First-principles data

Compound	System	Theory	Remark	Result
dissociation of adsorbed CH₃OH into adsorbed CH₂OH and H on the Al/Co-terminated CoAl(110) surface	-	harmonic transition-state theory on RPBE//rev-vdW-DF2	-	log10 of the forward rate constant in s⁻¹ (200 °C) 3.8; log10 of the forward rate constant in s⁻¹ (300 °C) 5.2; log10 of the forward rate constant in s⁻¹ (400 °C) 6.1; log10 of the backward rate constant in s⁻¹ (300 °C, per site at unit coverages) 4.4; log10 of the reaction probability per collision from the gas (300 °C) -10.0
Al(N(CH₃)₂)(acac)* → Al(acac)* + N(CH₃)₂* on the Al/Ni-terminated NiAl(110) surface	acac: acetylacetonate	harmonic transition-state theory on rev-vdW-DF2	this method missed its lab check on barriers	log10 of the forward rate constant in s⁻¹ (200 °C) 1.2; log10 of the forward rate constant in s⁻¹ (300 °C) 3.3; log10 of the forward rate constant in s⁻¹ (400 °C) 4.9; log10 of the backward rate constant in s⁻¹ (300 °C, per site at unit coverages) 11.3
dissociation of MoOI₄* into MoI₄* and O* on Si-terminated hexagonal MoSi₂(101̄1)	-	harmonic transition-state theory on rev-vdW-DF2	this method missed its lab check on barriers; the saddle has no imaginary mode on a rigid slab; further bonds break past the saddle	log10 of the forward rate constant in s⁻¹ (200 °C) 9.5; log10 of the forward rate constant in s⁻¹ (300 °C) 10.0; log10 of the forward rate constant in s⁻¹ (400 °C) 10.3; log10 of the reaction probability per collision from the gas (300 °C) 0.0
the reaction H2O* + O* → 2 OH* on Ru(0001)	-	harmonic transition-state theory on r2SCAN+rVV10//rev-vdW-DF2	the same calculation in rev-vdW-DF2 missed its lab check on barriers	log10 of the forward rate constant in s⁻¹ (200 °C, per site at unit coverages) 6.5; log10 of the forward rate constant in s⁻¹ (300 °C, per site at unit coverages) 7.4; log10 of the forward rate constant in s⁻¹ (400 °C, per site at unit coverages) 8.0; log10 of the backward rate constant in s⁻¹ (300 °C, per site at unit coverages) 9.5
reaction Ir(acac)3* → Ir(CH3C(O)CC(CH3)O)(acac)2* + H* on Ir(111) precovered with 1.9 acac per nm²	1.61 nm² cell, acac: acetylacetonate	harmonic transition-state theory on optB88-vdW//rev-vdW-DF2	the same calculation in rev-vdW-DF2 missed its lab check on clean surfaces' barriers; the barrier may be too high, as the path starts above the reactants' lowest state; may be too fast, as any rise to the separated fragments isn't counted	log10 of the forward rate constant in s⁻¹ (200 °C) -1.0; log10 of the forward rate constant in s⁻¹ (300 °C) 0.9; log10 of the forward rate constant in s⁻¹ (400 °C) 2.2
*SiH₂N(C(CH₃)(NCH₃))(CH₃) → *SiHN(C(CH₃)(NCH₃))(CH₃) + *H over Ni(111)	-	harmonic transition-state theory on rev-vdW-DF2	this method missed its lab check on barriers	log10 of the forward rate constant in s⁻¹ (200 °C) 12.6; log10 of the forward rate constant in s⁻¹ (300 °C) 12.6; log10 of the forward rate constant in s⁻¹ (400 °C) 12.6; log10 of the backward rate constant in s⁻¹ (300 °C, per site at unit coverages) 10.0
CH₂C(O)CHC(CH₂)O* → CH₂CCHC(CH₂)O* + O* on the Ni/Si-terminated NiSi(010) surface (lattice parameters b < a < c)	-	harmonic transition-state theory on r2SCAN+rVV10//rev-vdW-DF2	the same calculation in rev-vdW-DF2 missed its lab check on barriers	log10 of the forward rate constant in s⁻¹ (200 °C) -3.0; log10 of the forward rate constant in s⁻¹ (300 °C) -0.2; log10 of the forward rate constant in s⁻¹ (400 °C) 1.9; log10 of the backward rate constant in s⁻¹ (300 °C, per site at unit coverages) -7.5
conversion of adsorbed NH₃ and adsorbed oxygen into adsorbed NH₂ and adsorbed OH on Al/Rh-terminated RhAl(110)	-	harmonic transition-state theory on RPBE//rev-vdW-DF2	-	log10 of the forward rate constant in s⁻¹ (200 °C, per site at unit coverages) 4.2; log10 of the forward rate constant in s⁻¹ (300 °C, per site at unit coverages) 5.5; log10 of the forward rate constant in s⁻¹ (400 °C, per site at unit coverages) 6.5; log10 of the backward rate constant in s⁻¹ (300 °C, per site at unit coverages) 9.3
breakdown of CNC(CH₃)NC already adsorbed on rhodium (111) into CH₃CNC* and CN*	-	harmonic transition-state theory on RPBE//rev-vdW-DF2	-	log10 of the forward rate constant in s⁻¹ (200 °C) -10.4; log10 of the forward rate constant in s⁻¹ (300 °C) -6.4; log10 of the forward rate constant in s⁻¹ (400 °C) -3.5; log10 of the backward rate constant in s⁻¹ (300 °C, per site at unit coverages) 5.4
the reaction Ni(EtCp)* + H* → Ni* + EtCpH* on Ni-terminated δ-Ni2Si(100) (axes b < a < c)	EtCpH: 1-ethylcyclopentadiene	harmonic transition-state theory on RPBE//rev-vdW-DF2	the saddle is only one stage's, and another may be higher; DFT didn't follow the whole path	log10 of the forward rate constant in s⁻¹ (200 °C, per site at unit coverages) 4.4; log10 of the forward rate constant in s⁻¹ (300 °C, per site at unit coverages) 5.9; log10 of the forward rate constant in s⁻¹ (400 °C, per site at unit coverages) 7.0; log10 of the backward rate constant in s⁻¹ (300 °C, per site at unit coverages) 7.7
splitting of surface-bound MoCl into adsorbed molybdenum and chlorine atoms on Si-terminated Mo₃Si(110)	-	harmonic transition-state theory on optB88-vdW//rev-vdW-DF2	the same calculation in rev-vdW-DF2 missed its lab check on barriers	log10 of the forward rate constant in s⁻¹ (200 °C) 1.8; log10 of the forward rate constant in s⁻¹ (300 °C) 3.6; log10 of the forward rate constant in s⁻¹ (400 °C) 4.9; log10 of the backward rate constant in s⁻¹ (300 °C, per site at unit coverages) 12.1
fragmentation Ta(HBr)(NH₂)Br₃(a) → Ta(NH₂)Br₃(a) + HBr(a) on (101̄1)-oriented ε-TaN with nitrogen termination	-	harmonic transition-state theory on RPBE//rev-vdW-DF2	no saddle was found on the path	log10 of the forward rate constant in s⁻¹ (200 °C) 13.0; log10 of the forward rate constant in s⁻¹ (300 °C) 13.1; log10 of the forward rate constant in s⁻¹ (400 °C) 13.1; log10 of the backward rate constant in s⁻¹ (300 °C, per site at unit coverages) 7.7